bare TiN(100), reaction SiH2I2 → SiH2I* + I* at a full inhibitor layer of aniline (bound by aniline → C6H6N* + ½ H2; 4.5 per nm²), 1.78 nm² cell by rev-vdW-DF2//r2SCAN+rVV10 (remark: not checked against measurements; the top may be a constrained point on the way into the layer) -> apparent activation energy relative to the separated reactants 0.91 eV
amorphous SiN:H containing 20 at.% hydrogen (modeled as Si44N62H26), reaction Si-N + CH3OH → Si-OCH3 + H-N of one molecule with one Si-N bond, at one 1.79 Å bond picked for a low transition state, with the attacked Si bonded to 1 H and 3 N, and the leaving N to 1 H and 2 Si at angles of 119° and 126° to the bond by r2SCAN+rVV10 (remark: barely checked against measurements; the glass is a bond-switching model; probably about 0.2 eV too low, to judge by coupled cluster on molecules; includes a lasting rearrangement of the glass) -> energy of the transition state with respect to the separated reactants (free molecule and glass) 0.08 eV
amorphous HfO2 with 6.7 OH per 100 Å² of surface, reaction O-H* + Ru(tmm)(CO)3 → O-Ru(CO)3(tmm·H)* (Ru(tmm)(CO)3 = tricarbonyl(trimethylenemethane)ruthenium) at a full inhibitor layer of aniline (bound by aniline + OH* → C6H6N* + H2O; 4.2 per nm²), less one molecule per cell,, surface cell area 1.19 nm² by ωB97M-V//r2SCAN+rVV10 (remark: not checked against measurements; one patch of a glass that a learned potential made) -> apparent activation energy relative to the separated reactants 2.43 eV, activation energy Ea referenced to the adsorbed state 3.12 eV, change in transition-state energy on inhibition, inhibited minus uninhibited, most favourable site on each surface 1.88 eV, reaction energy to the adsorbed products, relative to the separated reactants 0.87 eV
bare Ru(0001), reaction Ru(tmm)(CO)3 → C7H5O3Ru* + H* (by C-H scission; Ru(tmm)(CO)3 = tricarbonyl(trimethylenemethane)ruthenium) at a full inhibitor layer of ethanol (bound by EtOH → C2H5O* + ½ H2; 5.7 per nm²), 1.57 nm² cell by r2SCAN+rVV10 (remark: not checked against measurements; an unconfirmed saddle; the inhibitors move aside, over an unknown barrier) -> apparent activation energy relative to the separated reactants 0.71 eV, activation energy Ea referenced to the adsorbed state 1.18 eV, change in transition-state energy on inhibition, inhibited minus uninhibited, most favourable site on each surface 4.34 eV
amorphous phase of Nb2O5, reaction Nb-O + H2O → Nb-OH + H-O of one molecule with one Nb-O bond, representative scissile bond of 2.05 Å, attacked Nb center 7-fold coordinated by O, departing O 2-fold by Nb with a bond angle of 110° by r2SCAN+rVV10 (remark: barely checked against measurements; a learned potential made the glass; other bonds change too; probably about 0.2 eV too low, to judge by coupled cluster on molecules; the search is unsure in glasses with a metal; the attacked bond doesn't fully break) -> energy of the transition state with respect to the separated reactants (free molecule and glass) 0.61 eV
amorphous Si3N4 with 4.3×10¹⁴ cm⁻² NH2 and 4.3×10¹⁴ cm⁻² NH, reaction [C2H2N3]* + MoO2Cl2 → Cl* + [C2H2N3]MoO2Cl at a full inhibitor layer of 1,2,4-triazole (bound by triazole + NH2* → C2H2N3* + NH3; 3.4 per nm²), surface cell area 1.16 nm² by HSE06-D3(BJ)//r2SCAN+rVV10 (remark: not checked against measurements; an unconfirmed saddle; its edge-sharing tetrahedra may be unusually reactive; one patch of a glass that a learned potential made; the slab has a lower form) -> apparent activation energy relative to the separated reactants 0.47 eV, activation energy Ea referenced to the adsorbed state 1.80 eV
amorphous SiO2 with 4.1 OH per 100 Å² of surface, reaction O-H* + MoO2Cl2 → O-MoO2Cl* + HCl at a full inhibitor layer of tris(dimethylamino)(methyl)silane (bound by SiMe(NMe2)3 + H* → SiC5H15N2* + C2H7N; 1.4 per nm²), less one molecule per cell,, surface cell area 1.45 nm² by optB88-vdW//r2SCAN+rVV10 (remark: not checked against measurements; one patch of a glass that a learned potential made; the slab has a lower form) -> apparent activation energy relative to the separated reactants -0.18 eV, activation energy Ea referenced to the adsorbed state 0.72 eV, reaction energy to the adsorbed products, relative to the separated reactants -0.77 eV, reaction energy including product desorption, relative to the separated reactants -0.16 eV
clean (0001) surface of cobalt, reaction CoCp2 → Co(C5H5)* + C5H5* (CoCp2 = bis(cyclopentadienyl)cobalt) at a full inhibitor layer of (dimethylamino)trimethylsilane (bound by SiMe3(NMe2) → SiC5H14N* + ½ H2; 2.0 per nm²), less one molecule per cell,, surface cell area 1.47 nm² by rev-vdW-DF2//r2SCAN+rVV10 (remark: not checked against measurements; from a constrained structure, not a true saddle; the inhibitors move aside, over an unknown barrier) -> apparent activation energy relative to the separated reactants 0.05 eV, activation energy Ea referenced to the adsorbed state 1.20 eV, change in transition-state energy on inhibition, inhibited minus uninhibited, most favourable site on each surface 0.92 eV